Calculated properties

RPBE ΔSCF on r2SCAN+rVV10 geometries run on Ir(111) surface with a 1/4 ML (2×2) oxygen overlayer in fcc hollow sites, N atom (bonded to 2 C and Zr; N-C 1.45 Å, N-Zr 2.11 Å) of intact adsorbed ZrCp(NMe2)3, coverage 0.98 per nm² (remark: not checked against measurements; the hole is probably overscreened in this small cell; a charge-transfer final state, so the main line may lie higher) finished: core-level N 1s binding-energy shift (relative to N bonded to 2 C and Zr in gaseous ZrCp(NMe2)3, a mean over 3 such atoms, after adding the adsorbate-free surface's work function) = 0.07 eV
PBEsol ΔSCF on r2SCAN+rVV10 geometries run on pristine p(2×2)-reconstructed Ge(100) with buckled dimers, N atom (bonded to 2 C and Hf; one of 2 alike) of intact adsorbed Hf(NMe2)4, coverage 0.78 per nm² (remark: not checked against measurements) finished: N 1s core-level shift with respect to N bound to 2 C and Hf in gas-phase Hf(NMe2)4 = 0.07 eV
HSE06 ΔSCF on r2SCAN+rVV10 geometries run on clean (0001) surface of β-Si3N4, N atom (bonded to 2 H and N) of intact adsorbed N2H4, coverage 0.67 per nm² (remark: not checked against measurements; the surface is metastable, as it has a lower form) finished: N 1s core-level shift with respect to N bound to 2 H and another N in gaseous N2H4 = 0.44 eV
r2SCAN ΔSCF on r2SCAN+rVV10 geometries run on hydroxylated monoclinic HfO2(-111), with 2.3 terminal OH and 2.3 bridging OH per nm², N atom (in C10H24N3W; bonded to C and W, and to Hf of the surface) of the adsorbed product of the step O-H* + W(NtBu)2(NMe2)2 → O-W(NtBu)2(NMe2)* + HNMe2, coverage 0.76 per nm² (remark: not checked against measurements; the product may have lower forms) finished: core-level N 1s binding-energy shift (relative to N bonded to C and W in gaseous W(NtBu)2(NMe2)2) = -0.21 eV, initial-state part of the N 1s shift (relative to N bonded to C and W in gaseous W(NtBu)2(NMe2)2) = 0.82 eV, final-state (screening) part of the N 1s shift (relative to N bonded to C and W in gaseous W(NtBu)2(NMe2)2) = -1.03 eV